[PET-OMat-S (machine-learned potential)] LiGa2Ge [P4/mmm, tetragonal]: C44 = 28.44 GPa, ν_VRH = 0.348, v_L (polycrystal) = 4.238 km s⁻¹, transverse acoustic velocity v_T in polycrystalline form = 2.046 km s⁻¹, θ_D from elastic constants = 265.0 K
[SevenNet-l3i5 (machine-learned potential)] ScPdCuGe2 [I-4m2, tetragonal]: C44 = 25.29 GPa, ν_VRH = 0.440, v_L (polycrystal) = 4.256 km s⁻¹, transverse acoustic velocity v_T in polycrystalline form = 1.397 km s⁻¹, θ_D from elastic constants = 185.2 K
[HSE06] MgCuNiAl [F-43m, cubic]: C44 = 81.21 GPa, ν_VRH = 0.285, v_L (polycrystal) = 5.865 km s⁻¹, transverse acoustic velocity v_T in polycrystalline form = 3.214 km s⁻¹, θ_D from elastic constants = 449.5 K
[PET-MAD-S 1.6 (machine-learned potential)] Ga3Al4P6Sb [R3m, rhombohedral]: C44 = 38.65 GPa, ν_VRH = 0.258, Vickers hardness predicted by an empirical model = 6.503 GPa, v_L (polycrystal) = 6.192 km s⁻¹, transverse acoustic velocity v_T in polycrystalline form = 3.535 km s⁻¹, θ_D from elastic constants = 420.6 K